alpha-quartz SiO2 (P3221), Mg on Si's site next to S on O's site, charge -1, spin 1/2, about C1 symmetry by r2SCAN on HSE06 geometries -> total net spin on magnesium atoms 0.00 electrons, total net spin on oxygen atoms 0.24 electrons, total net spin on sulfur atoms 0.74 electrons, total net spin on silicon atoms 0.02 electrons
SiH2Cl2 adsorbed on bare 4H-SiC(11-20), coverage 0.93 per nm², intact by rev-vdW-DF2//r2SCAN+rVV10 (remark: the same calculation in r2SCAN+rVV10 missed its lab check; at best metastable, as a reacted form is lower in r2SCAN+rVV10) -> energy of adsorption, negative when adsorption is favorable -0.68 eV
gaseous Te(OH)(OtBu), name: (tert-butoxo)(hydroxo)tellurium by ωB97X-D3(BJ) -> Hirshfeld partial charge on tellurium 0.30 e, Hirshfeld (stockholder) charge of coordinated OH -0.15 e, net Hirshfeld charge on the OtBu ligand -0.15 e
single antimony adatom at the B-type step edge, with its triangular microfacet, on silver (111) by r2SCAN+rVV10 -> energy change on moving from the terrace to the foot of the step -0.637 eV
near-surface diffusion of H away from the bulk in Ni/Si-terminated NiSi(010), a, b, c labelled so that b < a < c, most weakly bound adatom of the H layer at 10.4 atoms per square nanometre (6 per cell), all other adatoms left adsorbed, from the lowest-energy site between 2.15 and 4.3 Å deep to the lowest-energy site no deeper than 2.15 Å by r2SCAN+rVV10 on rescaled rev-vdW-DF2 geometries (remark: not checked against measurements; not the effective barrier, as the route passes a lower minimum that would trap the atom) -> energy of the saddle point relative to the starting site, without zero-point energy 0.20 eV
Ru (P63/mmc), interstitial-substitutional C-P pair (P on the Ru site), supercell of 96 sites, d_pair = 1.71 Å, no host neighbors in common, CN(C–Ru) = 3 by PBEsol on rescaled r2SCAN geometries (remark: not checked against measurements; the interaction reaches far, so further shells and periodic images may matter) -> Eb (positive if bound) 0.103 eV
Hf2Si2O5N2 glass, reaction Si-O + HBr → Si-Br + H-O of one molecule with one Si-O bond, at one 1.59 Å bond picked as typical, with the attacked Si bonded to 4 O, and the leaving O to 1 Si and 1 Hf at an angle of 129° to the bond, before the molecule comes by r2SCAN+rVV10 (remark: a learned potential made the glass) -> attacked-Si Bader charge 3.24 e, partial charge (Bader) on the leaving O -1.50 e
the aqueous cleavage of the Si-O bond of Si(OSiH3)2(OH)-OH (a cluster model of SiO2) by HO2⁻ (keeping its O-O bond), 3 further explicit waters, etchant at 1 mol/L, associative path by ωB97M-V/SMD//B3LYP-D4 (remark: this method missed its lab check; in ωB97M-V/SMD it lies below a neighboring minimum, so is no barrier from that side) -> Gibbs free energy change from the isolated reactants to the second transition state (hydrogen transfer) at 25 °C 39.5 kJ mol⁻¹
a Ga dangling bond (backed by three N) with added SH near the interface of Al2O3 on Al0.25Ga0.75N(0001), 0.8 Å into the Al0.25Ga0.75N from interface 1, the Ga face, (0001), of Al0.25Ga0.75N against Al2O3 by HSE06 (remark: one site in one model; shallow levels aren't counted; a lower structure may be missing; the passivant also bonds to other atoms; the passivant doesn't stay bonded at the defect; the defect moves or rebonds away from this site; a nearby site is lower; a lower state of another sort isn't counted; its depth differs with its charge) -> thermodynamically stable charge state for EF at the Al0.25Ga0.75N valence band maximum 2 e, stable charge state at the CBM of Al0.25Ga0.75N 0.00 e
Mo((CH3)3CN)2(N(CH3)2)2 adsorbed on Mo(110) precovered with 2.3 (CH3)3CN per nm², simulation cell of 1.75 nm² in the surface plane by optB88-vdW//rev-vdW-DF2 (remark: the same calculation in rev-vdW-DF2 missed its lab check on clean surfaces) -> Ead (negative = bound) -1.96 eV
pristine GaAs(110), etch step *GaCl2 + Cl2(g) → *GaCl2-Cl + Cl (on 1 As), where Cl is shared with Ga (Cl2 splitting its Cl-Cl bond; once the site has reacted with 2 Cl2), periodic slab with a lateral area of 1.35 nm² by r2SCAN+rVV10 (remark: the molecule first splits at other atoms; the saddle covers only a later part of the step) -> Ga-Cl distance at the transition state (a bond that the reaction forms) 2.87 Å, scissile Cl–Cl bond length in the transition-state geometry 3.64 angstrom
wurtzite AlN (P63mc), nearest-neighbor Zn(Al)–V(Al) pair, lowest formation energy configuration for each q by r²SCAN (remark: the spin is unsure; not checked against measurements) -> charge-state -1 relaxation volume, Fermi level pinned to the valence band edge 7.3 Å³, charge-state -1 relaxation volume, Fermi level pinned to the conduction band edge 0.5 Å³, change in formation energy per unit tensile biaxial strain in the (001) plane for charge state -1 with the Fermi level at the valence band maximum -248 meV/%, strain derivative of the defect formation energy for uniaxial stress along [100] (tensile strain positive), charge state -1, EF at the VBM, minimum over defect orientations -91 meV/%, formation energy change per unit tensile strain under [100] uniaxial stress, highest value over orientations, q = -1, EF at the valence band maximum -87 meV/%